- H loss from adsorbed CH2 to give CH* and H* on β-Mo2N(001) with Mo/N termination: rev-vdW-DF2 C–H distance in the transition state, breaking bond 1.48 Å, magnitude of the imaginary vibrational wavenumber at the saddle point, slab kept rigid 785 cm^-1, total net Bader charge of the adsorbed species in the TS geometry -0.95 e, ΔZPE‡ (forward) -0.06 eV
- H loss from CH2CH* to give CH2C* and H* on the Si-terminated (10-11) facet of hexagonal-phase MoSi2: rev-vdW-DF2 C–H distance in the transition state, breaking bond 1.59 Å, magnitude of the imaginary vibrational wavenumber at the saddle point, slab kept rigid 1081 cm^-1, total net Bader charge of the adsorbed species in the TS geometry -1.41 e, ΔZPE‡ (forward) -0.18 eV
- the reaction CHNH* → CNH* + H* on Si/Ti-terminated Ti5Si3(0001): rev-vdW-DF2 (remark: the program warned about an electronic state; the barrier may be too low, as DFT didn't follow the whole path) C–H distance in the transition state, breaking bond 1.47 Å, magnitude of the imaginary vibrational wavenumber at the saddle point, slab kept rigid 729 cm^-1, total net Bader charge of the adsorbed species in the TS geometry -1.45 e, ΔZPE‡ (forward) -0.17 eV
- H-elimination step cyclo[CH(O)CH2CH2CHCHCH2CH2CH]* → cyclo[CCH2CH2CHCH(O)CH2CH2CH]* + H* on an Ir(211) slab: rev-vdW-DF2 C–H distance in the transition state, breaking bond 1.49 Å, magnitude of the imaginary vibrational wavenumber at the saddle point, slab kept rigid 703 cm^-1, total net Bader charge of the adsorbed species in the TS geometry -0.52 e, ΔZPE‡ (forward) -0.11 eV
- H-transfer step from adsorbed CH3CH2CH2 to the Mo(111) surface, CH3CH2CH2* → CH3CHCH2* + H*: rev-vdW-DF2 C–H distance in the transition state, breaking bond 1.57 Å, magnitude of the imaginary vibrational wavenumber at the saddle point, slab kept rigid 841 cm^-1, total net Bader charge of the adsorbed species in the TS geometry -0.61 e, ΔZPE‡ (forward) -0.13 eV
- reaction Me-amd* → CH3NC(CH2)NCH3* + H* on Si-terminated CoSi2(111), Me-amd: N,N'-dimethylacetamidinate: rev-vdW-DF2 C–H distance in the transition state, breaking bond 1.53 Å, magnitude of the imaginary vibrational wavenumber at the saddle point, slab kept rigid 1170 cm^-1, total net Bader charge of the adsorbed species in the TS geometry -1.15 e, ΔZPE‡ (forward) -0.21 eV
- CH2CC + O → CHCC + OH reaction with all species adsorbed on Ni(111): rev-vdW-DF2 C–H distance in the transition state, breaking bond 1.55 Å, H-O bond length in the transition state (forming bond) 1.15 Å, magnitude of the imaginary vibrational wavenumber at the saddle point, slab kept rigid 1189 cm^-1, total net Bader charge of the adsorbed species in the TS geometry -1.35 e, ΔZPE‡ (forward) -0.18 eV
- the reaction CH3NH* → CH2NH* + H* on Ru/Si-terminated CsCl-type RuSi(110): rev-vdW-DF2 C–H distance in the transition state, breaking bond 1.57 Å, magnitude of the imaginary vibrational wavenumber at the saddle point, slab kept rigid 748 cm^-1, total net Bader charge of the adsorbed species in the TS geometry -0.76 e, ΔZPE‡ (forward) -0.14 eV
- C2H4* → CH2CH* + H* on Ru(0001) already carrying 9.8 × 10¹⁴ CH/cm², supercell area of 1.02 nm²: rev-vdW-DF2 C–H distance in the transition state, breaking bond 1.69 Å, magnitude of the imaginary vibrational wavenumber at the saddle point, slab kept rigid 757 cm^-1, total net Bader charge of the adsorbed species in the TS geometry -0.34 e, ΔZPE‡ (forward) -0.14 eV
- *CH2CCHCHCHCHCHCH → *CHCHCHCHCHCHCCH + *H on theta-CuAl2(001) (Al-terminated): rev-vdW-DF2 C–H distance in the transition state, breaking bond 1.65 Å, magnitude of the imaginary vibrational wavenumber at the saddle point, slab kept rigid 708 cm^-1, ΔZPE‡ (forward) -0.20 eV
- H-elimination step cyclo[CH(O)CH2CH2CHCHCH2CH2CH]* → cyclo[CCH2CH2CH(O)CHCH2CH2CH]* + H* on an Rh(111) slab: rev-vdW-DF2 C–H distance in the transition state, breaking bond 1.47 Å, magnitude of the imaginary vibrational wavenumber at the saddle point, slab kept rigid 660 cm^-1, total net Bader charge of the adsorbed species in the TS geometry -0.64 e, ΔZPE‡ (forward) -0.20 eV
- H-transfer step from adsorbed CHOH to the Pt(111) surface, CHOH* → COH* + H*: rev-vdW-DF2 C–H distance in the transition state, breaking bond 1.34 Å, magnitude of the imaginary vibrational wavenumber at the saddle point, slab kept rigid 280 cm^-1, total net Bader charge of the adsorbed species in the TS geometry 0.00 e, ΔZPE‡ (forward) -0.13 eV
- reaction Ni(acac)2* → Ni(CH3C(O)CC(CH3)O)(acac)* + H* on Al/Ni-terminated NiAl(110), acac: acetylacetonate: rev-vdW-DF2 (remark: a much lower path may exist) C–H distance in the transition state, breaking bond 1.57 Å, magnitude of the imaginary vibrational wavenumber at the saddle point, slab kept rigid 859 cm^-1, total net Bader charge of the adsorbed species in the TS geometry -1.44 e, ΔZPE‡ (forward) -0.13 eV
- C2H5(ads) → C2H4(ads) + H(ads) on TiSi(210) (Si termination, b < c < a setting): rev-vdW-DF2 C–H distance in the transition state, breaking bond 1.58 Å, magnitude of the imaginary vibrational wavenumber at the saddle point, slab kept rigid 768 cm^-1, total net Bader charge of the adsorbed species in the TS geometry -0.46 e, ΔZPE‡ (forward) -0.15 eV
- the reaction CH2CC* → CHCC* + H* on Si-terminated NbSi2(10-12): rev-vdW-DF2 C–H distance in the transition state, breaking bond 1.66 Å, magnitude of the imaginary vibrational wavenumber at the saddle point, slab kept rigid 981 cm^-1, total net Bader charge of the adsorbed species in the TS geometry -2.96 e, ΔZPE‡ (forward) -0.14 eV
- the reaction NiCp(NO)* → Ni(cyclo[CCHCHCHCH])(NO)* + H* on Ni-terminated δ-Ni2Si(100) (axes b < a < c): rev-vdW-DF2 C–H distance in the transition state, breaking bond 1.90 Å, magnitude of the imaginary vibrational wavenumber at the saddle point, slab kept rigid 503 cm^-1, total net Bader charge of the adsorbed species in the TS geometry -0.88 e, ΔZPE‡ (forward) -0.22 eV
- elementary step CH3* + * → CH2* + H* on tetragonal WSi2(112) with Si termination: rev-vdW-DF2 (remark: the surface itself rearranges) C–H distance in the transition state, breaking bond 1.68 Å, magnitude of the imaginary vibrational wavenumber at the saddle point, slab kept rigid 820 cm^-1, total net Bader charge of the adsorbed species in the TS geometry -1.09 e, ΔZPE‡ (forward) -0.14 eV
- the reaction cyclo[C(CCH2)CHCHCHCH]* → cyclo[C(CCH)CHCHCHCH]* + H* on Al/Ir-terminated IrAl(110): rev-vdW-DF2 C–H distance in the transition state, breaking bond 1.54 Å, magnitude of the imaginary vibrational wavenumber at the saddle point, slab kept rigid 892 cm^-1, total net Bader charge of the adsorbed species in the TS geometry -1.16 e, ΔZPE‡ (forward) -0.14 eV
- dissociation of adsorbed CH3CC into adsorbed CH2CC and H on the Al/Sc-terminated Al3Sc(111) surface: rev-vdW-DF2 C–H distance in the transition state, breaking bond 1.56 Å, magnitude of the imaginary vibrational wavenumber at the saddle point, slab kept rigid 945 cm^-1, total net Bader charge of the adsorbed species in the TS geometry -1.80 e, ΔZPE‡ (forward) -0.16 eV
- dissociation of cyclo[C(CH)CCHCHCH]* into cyclo[C(CH)CCCHCH]* and H* on the Si-terminated IrSi(011) surface (axes b < a < c): rev-vdW-DF2 C–H distance in the transition state, breaking bond 1.63 Å, magnitude of the imaginary vibrational wavenumber at the saddle point, slab kept rigid 1095 cm^-1, total net Bader charge of the adsorbed species in the TS geometry -1.41 e, ΔZPE‡ (forward) -0.20 eV
- reaction chd* → cyclo[CH2CHCHCHCHCH]* + H* on N/Ti-terminated TiN(100), chd: 1,3-cyclohexadiene: rev-vdW-DF2 C–H distance in the transition state, breaking bond 1.48 Å, magnitude of the imaginary vibrational wavenumber at the saddle point, slab kept rigid 1103 cm^-1, total net Bader charge of the adsorbed species in the TS geometry -0.21 e, ΔZPE‡ (forward) -0.15 eV
- reaction cod* → cyclo[CH2CH2CHCHCH2CHCHCH]* + H* on Cu(111), cod: 1,5-cyclooctadiene: rev-vdW-DF2 C–H distance in the transition state, breaking bond 1.67 Å, magnitude of the imaginary vibrational wavenumber at the saddle point, slab kept rigid 967 cm^-1, total net Bader charge of the adsorbed species in the TS geometry -0.21 e, ΔZPE‡ (forward) -0.18 eV
- the reaction CH3CHCH3* → CH3CCH3* + H* on Al-terminated γ-TiAl(110): rev-vdW-DF2 C–H distance in the transition state, breaking bond 1.74 Å, magnitude of the imaginary vibrational wavenumber at the saddle point, slab kept rigid 841 cm^-1, total net Bader charge of the adsorbed species in the TS geometry -1.27 e, ΔZPE‡ (forward) -0.21 eV
- dissociation of adsorbed CH3CCH2 into adsorbed CH2CCH2 and H on the Ni/Si-terminated NiSi(111) surface: rev-vdW-DF2 C–H distance in the transition state, breaking bond 1.47 Å, magnitude of the imaginary vibrational wavenumber at the saddle point, slab kept rigid 845 cm^-1, total net Bader charge of the adsorbed species in the TS geometry -1.41 e, ΔZPE‡ (forward) -0.17 eV